PBEsol predicts that the (010) facet of orthorhombic Mg2ZnO3 (Ama2, no. 40) (7.9 Å film) has an ionization energy of 5.8 eV. PBEsol predicts that the (10-10) facet of hexagonal cesium magnesium iodide (P6_3/mmc, no. 194) (7.0 Å film) has an ionization energy of 5.3 eV. r2SCAN gives a slab model of the (100) surface of Ca4GeS5 (about 9 Å thick (on the ordered crystal's own axes)) an ionization energy of 4.4 eV. r2SCAN gives the (10-11) facet of rhombohedral Ti2Se3 (R-3c, no. 167) (5.2 Å film) an ionization energy of 5.0 eV. MS-B86bl predicts that the (010) facet of monoclinic InGa3AlP5 (Cm, no. 8) (7.8 Å film) has an ionization energy of 5.5 eV. PBEsol gives the (010) facet of monoclinic SnGe2SeTe2 (Cm, no. 8) (4.2 Å film) an ionization energy of 4.6 eV. HSE06@PBE predicts that the (100) facet of orthorhombic Zn3SSeTe (Imm2, no. 44) (8.1 Å film) has an ionization energy of 5.9 eV. r2SCAN gives a sheet of HfTiSSe3 (Pm) (3 layers) an ionization energy of 5.7 eV. PBEsol gives the (001) facet of cotunnite lead(II) chloride (Pnma, no. 62) (10.0 Å film) an ionization energy of 7.1 eV. HSEsol gives the (101) facet of tetragonal Ti4CoBi2 (I4/mcm, no. 140) (4.4 Å film) an ionization energy of 4.4 eV. mBEEF gives a two-dimensional crystal of Li2TeI6 an ionization energy of 6.8 eV. r2SCAN gives the (010) facet of monoclinic La3NPBi (P2_1/m, no. 11) (8.6 Å film) an ionization energy of 3.0 eV.